First-principles data

## double perovskite Bi$_{2}$NiMnO$_{6}$ (space group P2$_{1}$/c, monoclinic), neutral missing oxygen atom (V$_{O}$)
r2SCAN+U results
change in net magnetic moment per vacancy: 2 μB